Calculated properties

compound, space group, case, theory, remark, result
Mg2ZnN2, C2/m, "neutral Cu interstitial, 40-atom cell", HSE06 hybrid DFT, -, calculated widest band gap in the vicinity of the Fermi level 1.113 eV; calculated E_LUMO − E_HOMO 0.000 eV
B19 IrW, -, "(0 0 1) slab, 19.2 Å slab", DFT (PBEsol), -, calculated electronic band gap 0.0 eV
orthorhombic BiSnCdSb, No. 24, -, PET-MAD-S 1.6 (machine-learned potential), -, E_f 0.0 eV/atom
orthorhombic CN, No. 58, "Se_C center, 6.25% Se substitution", PBE0, -, calculated widest band gap in the vicinity of the Fermi level 3.247 eV; calculated E_LUMO − E_HOMO 3.247 eV
rhombohedral Na₅HCl₄, No. 166, "(11-20) slab, 7.8 Å slab", HSE06 hybrid DFT, -, calculated smallest direct gap 4.189 eV
Re3SnS4Te4, R3m, "neutral S vacancy (next to 2 Re), 24-atom cell", r2SCAN meta-GGA, -, average outward relaxation of the first-neighbor shell around the defect 0.056 Å; greatest distance moved by any host atom 1.096 Å
V₂CuF₁₂, -, "O_F center (site 6 of 6) in a sheet, 2.08% O substitution", HISS, doubtful, E_vac − E_CBM 8.0 eV
tetragonal Ni₂MoSi₂, No. 127, "(1 0 0) slab, 6.7 Å slab", DFT-LDA, -, "near-Fermi-level density of states (DOS, window half-width ≈ 0.2 eV) 0.650 states/eV per atom"
tetragonal Rh₂IrTa₃, No. 123, -, DFT (PBEsol), -, B_0 273 GPa
orthorhombic TiCo₂O₄, No. 74, "neutral Ti_Co center (4-fold site), calculated in a cell of 28 atoms", HSE06 hybrid DFT, "not the ground state; doubtful: the k-points may have missed a band edge, or a crossing of bands", calculated E_LUMO − E_HOMO 0.318 eV
tetragonal ZnEuSbF, No. 129, "(1 0 0) slab, 8.5 Å slab", DFT (PBEsol), -, mean nearest-neighbour (NN) spacing 2.504 Å; geometric slab thickness excluding atomic radii 6.871 Å; smallest interatomic separation 2.315 Å
rhombohedral Ta₁₅Ba₂O₃₂, No. 148, -, r2SCAN meta-GGA, -, E_f -3.0 eV/atom
monoclinic WTaS₃Te, No. 8, "atomically thin sheet, 2-layer", rVV10, -, cleaving energy 0.5 J/m²
tetragonal Ru₃HfSc₂, No. 123, "(1 0 1) slab, 9.1 Å slab", rev-vdW-DF2, -, "near-Fermi-level density of states (DOS, window half-width ≈ 0.2 eV) 0.800 states/eV per atom"
trigonal CrLiCs₂I₆, No. 164, "neutral V_Cs center, supercell size: 30 atoms, reference: pure elements", DFT (PBEsol), -, formation energy E_f 4.0 eV
tetragonal Ga₅InP₆, No. 115, -, HSE06 hybrid DFT, -, calculated widest band gap in the vicinity of the Fermi level 2.206 eV; calculated E_LUMO − E_HOMO 2.206 eV